{"compound": "Ti3Co2Cu", "space_group": "P4/mmm", "method": "HSE06", "softest optical mode frequency at q = 0 (negative if unstable) [cm-1]": 72.69}
{"compound": "CrNbO3", "space_group": "R-3c", "method": "PET-OMat-S (machine-learned potential)", "softest optical mode frequency at q = 0 (negative if unstable) [cm-1]": -101.0}
{"compound": "GaAl4N2Sb3", "space_group": "R3m", "method": "PET-OMat-S (machine-learned potential)", "softest optical mode frequency at q = 0 (negative if unstable) [cm-1]": 36.88}
{"compound": "GaAl2P3", "space_group": "P3m1", "system": "+1.6% uniaxial strain parallel to [0001]", "method": "r²SCAN", "softest optical mode frequency at q = 0 (negative if unstable) [cm-1]": 89.80}
{"compound": "Ni2Pd", "space_group": "P2/m", "method": "EAM (force field)", "softest optical mode frequency at q = 0 (negative if unstable) [cm-1]": 56.97}
{"compound": "Ta2NiSi2", "space_group": "P4/mbm", "method": "PET-OMat-S (machine-learned potential)", "softest optical mode frequency at q = 0 (negative if unstable) [cm-1]": 46.75}
{"compound": "ScGaO3", "space_group": "C2/c", "method": "SevenNet-l3i5 (machine-learned potential)", "softest optical mode frequency at q = 0 (negative if unstable) [cm-1]": 88.67}
{"compound": "Fe6Co", "space_group": "R-3m", "method": "PBEsol", "softest optical mode frequency at q = 0 (negative if unstable) [cm-1]": 190.8}